crystal; symmetry; functional; remark; formation energy per atom [eV atom⁻¹]
VTi2CN2; I4/mmm, tetragonal; vdW-DF-C09; doubtful: it includes the strain energy of another functional's geometry; -1.68
ordered Hf0.5Ti0.5N; R-3m, rhombohedral; PET-MAD-S 1.6 (machine-learned potential); -; -1.94
ordered YAs0.75P0.25; Pm-3m, cubic; DFT-PBEsol; -; -1.60
TiSiC2; P3m1, trigonal; DFT-PBEsol; -; -0.12